At the DFT-LDA level, Mg substituting for Ti in tetragonal strontium titanium trioxide (substitution level 1/8) (remark: doubtful) shows a net spin moment of the cell of 0.224 μB and a largest spin moment on one atom of 0.025 μB.
According to r2SCAN meta-GGA, a neutral Mn-on-S antisite in Zr6MnS2 (P31m) (27-atom cell) (remark: doubtful) has a net spin moment of the cell of 7.839 μB.
At the HSE06 hybrid DFT level, Ni substituting for Pt (next to 2 Ag and 10 Pt) in Pt$_{13}$Ag$_3$ (P$\bar{6}$m2, hexagonal) (substitution level 1/26) (remark: doubtful) shows a net spin moment of the cell of 3.06 μB.
According to TASK, Ru substituting for Fe in La$_2$FeAlO$_6$ (I4/m, tetragonal) (substitution level 1/4) (remark: not the ground state) has a net spin moment of the cell of 16 μB and a largest spin moment on one atom of 4.204 μB.
According to r²SCAN+rVV10, the neutral Rh vacancy (site 3 of 4) in Mn$_2$Rh$_9$Cu (P4/mmm, tetragonal) (48-atom host supercell) (remark: doubtful) has a net spin moment of the cell of 26.38 μB.
According to r2SCAN meta-GGA, W substituting for Nb in ZrNb$_3$O$_6$ (R$\bar{3}$, rhombohedral) (substitution level 1/12) has a net spin moment of the cell of 1 μB and a largest spin moment on one atom of 0.266 μB.
At the DFT (PBEsol) level, N substituting for O (3-fold site) in BaHfV2O8 (P-3m1) (4.17% N) shows a net spin moment of the cell of 1 μB and a largest spin moment on one atom of 0.530 μB.
According to DFT-LDA, As substituting for O (4-fold site) in pyrochlore indium pyrosilicate (substitution level 1/28) has a net spin moment of the cell of 1 μB and a largest spin moment on one atom of 0.184 μB.
According to rMS-RPBEl, the neutral Al vacancy in strontium aluminum niobate (Sr$_2$AlNbO$_6$) (I4/m, tetragonal) (40-atom host supercell) (remark: doubtful: the moment doesn't fit the electron count, so bands are partly filled on this k-mesh) has a net spin moment of the cell of 2.572 μB and a largest spin moment on one atom of 0.360 μB.
According to r2SCAN meta-GGA, the neutral S vacancy in Rb$_4$MoS$_4$ (P$\bar{4}$3m, cubic) (36-atom host supercell) has a net spin moment of the cell of 8.001 μB and a largest spin moment on one atom of 1.859 μB.
At the vdW-DF-cx level, Al substituting for vanadium in palmierite-type strontium orthovanadate (doped with 12.5% aluminum) shows a net spin moment of the cell of 2 μB.
According to r²SCAN+rVV10, the neutral Bi vacancy (site 2 of 2) in FeCuBi$_2$O$_6$ (R3, rhombohedral) (40-atom host supercell) (remark: not the ground state) has a net spin moment of the cell of 15 μB and a largest spin moment on one atom of 2.532 μB.
At the r²SCAN+D3(BJ)-ATM level, Sr substituting for Ba in BaOsF6 (R-3m) (1 in 4) shows a net spin moment of the cell of 8 μB and a largest spin moment on one atom of 1.209 μB.
At the TPSS level, the neutral vanadium vacancy (next to 6 O) in MgV$_3$O$_4$F$_4$ (Pm, monoclinic) (24-atom host supercell) shows a net spin moment of the cell of 5 μB and a largest spin moment on one atom of 1.446 μB.
At the optB88-vdW level, Ba substituting for Rb in Rb2PdH4 (I4/mmm) (1 in 8) (remark: doubtful) shows a net spin moment of the cell of 0.000 μB and a largest spin moment on one atom of 0.000 μB.
At the DFT (PBEsol) level, Cl substituting for Se in Sr2Mn2OSe2F2 (I4/mmm) (1 in 8) (remark: doubtful) shows a net spin moment of the cell of 0.000 μB and a largest spin moment on one atom of 3.781 μB.
According to r²SCAN+D3(BJ), Sb substituting for S (site 4 of 6) in HfSnS$_3$Se (P3m1, trigonal) (substitution level 1/18) (remark: doubtful: the moment doesn't fit the electron count, so bands are partly filled on this k-mesh) has a net spin moment of the cell of 0.750 μB and a largest spin moment on one atom of 0.215 μB.
At the SOGGA11 level, a neutral Ni vacancy (4-fold site) in NiSiO3 (C2/c) (40-atom cell) shows a net spin moment of the cell of 16 μB and a largest spin moment on one atom of 1.863 μB.
At the MS-PBEl level, P substituting for O (site 1 of 4) in Mg$_7$ZnO$_8$ (Pmmm, orthorhombic) (substitution level 1/16) shows a net spin moment of the cell of 1 μB and a largest spin moment on one atom of 0.317 μB.
According to DFT (PBEsol), Os substituting for Ru in CaRuO$_4$ (I4$_1$/amd, tetragonal) (substitution level 1/8) has a net spin moment of the cell of 0.000 μB and a largest spin moment on one atom of 0.802 μB.
At the TPSS level, Lu substituting for W (site 2 of 2) in monoclinic tungstia (P2$_1$/c, monoclinic) (substitution level 1/8) (remark: doubtful: the moment doesn't fit the electron count, so bands are partly filled on this k-mesh) shows a net spin moment of the cell of 2.007 μB and a largest spin moment on one atom of 0.401 μB.
According to r2SCAN meta-GGA, Pr substituting for La in lanthanum stannate pyrochlore (substitution level 1/8) (remark: doubtful: the cell isn't fully relaxed) has a net spin moment of the cell of 2 μB and a largest spin moment on one atom of 1.887 μB.
According to HISS, Cd substituting for Mn (site 1 of 2) in Mn$_4$CrSe$_8$ (R$\bar{3}$m, rhombohedral) (substitution level 1/8) has a net spin moment of the cell of 31 μB and a largest spin moment on one atom of 4.550 μB.
According to r2SCAN meta-GGA, Ta substituting for Mo in K$_3$MoO$_3$F$_3$ (R3, rhombohedral) (doped with 14.3% tantalum) has a net spin moment of the cell of 1 μB and a largest spin moment on one atom of 0.334 μB.
According to r²SCAN+rVV10, a Se-for-Br substitution (2-fold site) in RbLaTl2Br6 (No. 146) (16.7% Se-doped) has a net spin moment of the cell of 1 μB and a largest spin moment on one atom of 0.384 μB.
According to DD-RSH-CAM, Cr substituting for Mn in Na$_2$PbMnCl$_6$ (R3, rhombohedral) (substitution level 1/4) has a net spin moment of the cell of 19 μB and a largest spin moment on one atom of 4.678 μB.
According to DFT-LDA, Bi substituting for Te (site 6 of 6) in MgCdTe2 (Pmm2) (16.7% Bi) (remark: doubtful) has a net spin moment of the cell of 0.275 μB and a largest spin moment on one atom of 0.074 μB.
At the DFT (PBEsol) level, Si substituting for Al (next to 4 P) in Al4P3As (P-4m2) (1 in 16) (remark: doubtful) shows a net spin moment of the cell of 0.159 μB and a largest spin moment on one atom of 0.016 μB.
According to r²SCAN+rVV10, vanadium substituting for Si in orthorhombic beryllium silicon nitride (Pna2$_1$, orthorhombic) (substitution level 1/8) has a net spin moment of the cell of 1 μB and a largest spin moment on one atom of 0.798 μB.
According to DFT (PBEsol), As substituting for Se (next to 3 Al) in a sheet of InAlSe$_3$ (doped with 4.76% arsenic) (remark: doubtful: the moment doesn't fit the electron count, so bands are partly filled on this k-mesh) has a net spin moment of the cell of 0.533 μB and a largest spin moment on one atom of 0.049 μB.
According to DFT (PBEsol), Sc substituting for Ag in chalcopyrite AgAlS2 (I-42d) (1 in 8) (remark: doubtful: the moment doesn't fit the electron count, so bands are partly filled on this k-mesh) has a net spin moment of the cell of 1.704 μB and a largest spin moment on one atom of 0.651 μB.
According to BEEF-vdW, Cd substituting for Sc (site 3 of 3) in Sc$_3$In$_2$GaN$_6$ (Pm, monoclinic) (substitution level 1/12) (remark: doubtful) has a net spin moment of the cell of 0.272 μB and a largest spin moment on one atom of 0.035 μB.